First-principles data

## Na2NpCl5 [No. 63]
r2SCAN+U results
net spin moment: 0.50 μ_B/atom

## CoNpF6 [No. 166]
r2SCAN+U results
net spin moment: 0.75 μ_B/atom

## Y2Fe3B6 [Cmmm]
DFT (r2SCAN) results
net spin moment: 0.00 μ_B/atom

## K2Cu2NpTe4 [C2/m]
r2SCAN+rVV10 results
net spin moment: 0.00 μ_B/atom